Calculated properties

freestanding HfO2 membrane with (-111) faces and 5 cation layers, derived from the monoclinic P21/c polymorph, bare surfaces by PBEsol on r2SCAN+rVV10 geometries (remark: not checked against measurements) -> surface energy (mean of both faces) 1.18 J/m2, energy relative to the bulk monoclinic (P21/c) phase 320.4 meV per cation, magnitude of the difference between its faces' vacuum levels 0.00 eV
vacuum-separated Hf0.5Zr0.5O2 (111) slab containing 4 cation planes and constructed from the non-centrosymmetric orthorhombic structure (space group Pca2_1), polar c axis, alternating Hf/Zr planes, 1 × (F⁻ added to the positive face, O → F on the negative face) per 45 Å² surface cell by LDA on r2SCAN+rVV10 geometries (remark: not checked against measurements) -> surface energy (mean of both faces, relative to the crystal and free HF and H2O at 0 K) 1.00 J/m2, energy relative to the bulk monoclinic (P21/c) phase and free HF and H2O at 0 K 396.2 meV per cation, energy of the crystal that it was cut from relative to the bulk monoclinic (P21/c) phase 43.3 meV per cation, energy change from the bare film (per pair of charges put on the faces, taking up HF and giving off H2O, negative if favorable) -3.208 eV, vacuum level at the polarization's positive face minus that at its negative face 0.33 eV
freestanding ZrO2 membrane with (001) faces and 12 cation layers, derived from the monoclinic P21/c polymorph, bare surfaces by r2SCAN+rVV10 (remark: not checked against measurements) -> surface energy (mean of both faces) 1.83 J/m2, energy relative to the bulk monoclinic (P21/c) phase 256.2 meV per cation, magnitude of the difference between its faces' vacuum levels 0.00 eV